DFT results

compound; functional; result
Si hopping along S(for O)-Sn(for Si⁴⁺)-O at a rough Si(001)/SiO2 interface (around 13: Si-O-Si 132° and 121°); PET-MAD (a learned potential); "energy of formation relative to the atom in the silicon crystal 2.18 eV; net energy change on hopping -0.0992 eV"
B for Si in the film (site 7, with 4 Ti, 2 Ge and 2 Si as neighbours) at a contact of amorphous Ti0.33(Si,Ge)0.67 on Si0.5Ge0.5, sample 4; r2SCAN (VASP, relaxed); "segregation energy relative to the bulk -0.434 eV; shift in the Schottky barrier for electrons 0.0103 eV; volume expansion caused by the dopant -5.34 Å^3"
oxygen adsorbed on Nb(110) strained by +5%; PET-MAD (a learned potential); "ΔE_ads(O, θ = 1/4 ML) -6.04 eV; differential O adsorption energy from 1/4 to 1/2 ML -5.86 eV; adsorption energy of oxygen on increasing the coverage from 1/2 to 1 ML -5.30 eV; frequency of the oxygen vibration normal to the surface at 1/4 ML coverage 463 cm-1"
substitutional phosphorus dopant at the a-Ti₀.₅₀(Si,Ge)0.50-on-Si₀.₅Ge₀.₅ contact (wide sample 3, atomic layer 5, Si site 3, neighbouring atoms: 1 Ge and 3 Si); a tunnelling model on HSE06 + spin-orbit coupling; log base 10 of the area-specific contact resistance in Ω cm² -9.26